LiAl3, (100) film, about 10 Å thick, with Pb for the outermost Al by PW91 => work function φ 3.77 eV